Simulation summary

Crystal; Symmetry; Theory; Result; experiment
K4BeSb2; R-3m; r²SCAN; "theoretical density 2.39 g/cc; formation energy with respect to competing phases -13 meV per atom; energy of cohesion 2.26 eV atom⁻¹"; -
CH3SCl5; P-1, #2; r²SCAN+D4; "theoretical density 1.90 g/cc; formation energy with respect to competing phases 112 meV per atom"; -
Ni3Co2MnO8; R-3m, #166; r²SCAN+U; "theoretical density 5.65 g/cc; formation energy with respect to competing phases 22 meV per atom; DOS at the Fermi level 0.36 per eV per atom"; -
La3Pt2Sn3; Cmcm, #63; r²SCAN; "theoretical density 8.88 g/cc; formation energy with respect to competing phases 180 meV per atom; energy of cohesion 5.04 eV atom⁻¹; DOS at the Fermi level 0.72 per eV per atom"; -
PdICl; Pca21, #29; r²SCAN+rVV10; "theoretical density 5.57 g/cc; formation energy with respect to competing phases 28 meV per atom; energy of cohesion 2.87 eV atom⁻¹"; -
Si3N4; R3c, #161; GGA-PBE; "theoretical density 3.16 g/cc; formation energy with respect to competing phases 146 meV per atom; energy of cohesion 5.89 eV atom⁻¹"; "Si3N4 (hexagonal): cohesive energy 5.93 eV per atom (atomization energy from thermochemical data at 298 K); Si3N4 (phase not stated): density 3.18 g/cm³ (whiskers)"
Ni3In2; Pnma, #62; r²SCAN; "theoretical density 9.05 g/cc; formation energy with respect to competing phases 42 meV per atom; energy of cohesion 3.89 eV atom⁻¹; DOS at the Fermi level 0.44 per eV per atom"; -
Ba2AuAs; P21/m, #11; r²SCAN; "theoretical density 6.67 g/cc; formation energy with respect to competing phases 40 meV per atom; energy of cohesion 3.71 eV atom⁻¹"; -
YFe5Pt4; Cmmm; r²SCAN; "theoretical density 12.86 g/cc; formation energy with respect to competing phases 118 meV per atom; energy of cohesion 5.42 eV atom⁻¹; DOS at the Fermi level 0.67 per eV per atom"; -
Ba2FeVO5; I4mm, #107; r²SCAN+U; "theoretical density 5.88 g/cc; formation energy with respect to competing phases 239 meV per atom; DOS at the Fermi level 0.23 per eV per atom"; -
CsNbI3; P63/mmc, #194; GGA-PBE; "theoretical density 4.89 g/cc; energy of cohesion 3.10 eV atom⁻¹"; -
In6W5O24; P2, #3; r²SCAN; "theoretical density 7.67 g/cc; energy of cohesion 5.54 eV atom⁻¹"; -
Mn2ScSbO6 double perovskite; -; r²SCAN+rVV10; "theoretical density 5.57 g/cc; formation energy with respect to competing phases 58 meV per atom; energy of cohesion 5.46 eV atom⁻¹"; -
Sr2VWO6; I4/m; r²SCAN+U; "theoretical density 6.82 g/cc; formation energy with respect to competing phases -18 meV per atom"; -
Hg2AuTe2F; Pm, #6; r²SCAN+D4; theoretical density 9.36 g/cc; -
Tl3Hg2F7; I4/mmm, #139; r²SCAN; "theoretical density 8.24 g/cc; formation energy with respect to competing phases 61 meV per atom; energy of cohesion 2.82 eV atom⁻¹"; -